Computed values

compound & symmetry & system & functional & remark & result \\
\hline
Bi1 Ge2 Sr1 & P4/mmm & - & LAK & - & DOS within ~0.2 eV of E_F 0.588 states/eV per atom \\
Al1 Mg1 Sc1 Y1 & F-43m & - & HSE & - & volume per atom 22.8 A^3/atom \\
Br1 H4 I1 Li1 Na1 O2 & Pm & P = 2 GPa & GGA-PBEsol & - & lowest zone-centre optic mode frequency (negative when imaginary) 65.09 cm-1; mean electronic dielectric constant ε_∞ 3.133; orientationally averaged refractive index in the long-wavelength limit 1.770 \\
Ag1 Cl6 In1 Li2 & R3 & - & HSE & - & computed lowest direct band-gap energy E_dir 3.737 eV \\
Cd1 N2 Si1 & I-42d & - & r²SCAN & without LO-TO splitting & top zone-centre optical mode 921 cm-1 \\
Ge5 Si1 Sn2 & R3m & - & r²SCAN & - & volume per atom 25.4 A^3/atom \\
Cl6 Cs2 Rb1 Rh1 & Fm-3m & - & GGA-PBEsol & - & mean electronic dielectric constant ε_∞ 3.172; orientationally averaged refractive index in the long-wavelength limit 1.781; refractive index difference n_e − n_o 0.000 \\
Br1 Cl5 Fr2 Mn2 & Amm2 & uniaxial ε_[100] = +2.4%, ε_⊥ = 0 & AM05+U & not the ground state & maximum local spin moment 4.616 μ_B \\
Hf1 O4 Sn1 & C2/m & - & PET-OMat-S (machine-learned potential) & - & Tr(κ_L)/3 at 300 K 13.35 W m-1 K-1; isotopically pure lattice thermal conductivity κ_pure at 300 K, averaged over x, y and z 13.47 W m-1 K-1 \\
Ir1 K1 S2 & R-3m & - & r²SCAN & - & lowest zone-centre optic mode frequency (negative when imaginary) 110.4 cm-1; mean electronic dielectric constant ε_∞ 7.843; orientationally averaged refractive index in the long-wavelength limit 2.801 \\
Au1 In1 Sn1 & Pmn21 & - & GGA-PBEsol & - & bulk elastic modulus 66 GPa \\
Cu2CdSiS2Te2 & C2 & -1% uniaxial strain along [001] & AM05+U & - & volume per atom 22.8 A^3/atom \\
Mg2 Pb1 Sn1 Te4 & Pmm2 & - & HSE & - & D_calc 6.126 g cm⁻³; nearest-neighbor distance averaged over all atoms 3.006 Å; a-axis lattice constant 4.356 Å; cell length b 6.276 Å; cell length c 8.775 Å; average distance from the Te site to its 6 nearest neighbors 3.110 Å \\
Cs2RbAsF6 & Fm-3m & - & HSE & - & volume per atom 21.5 A^3/atom \\
Cr1 Ga2 & P6/mmm & - & GGA-PBEsol & without LO-TO splitting & top zone-centre optical mode 250 cm-1 \\
TiNbTaC3 & Imm2 & - & GGA-PBEsol & - & formation energy -0.79 eV per atom \\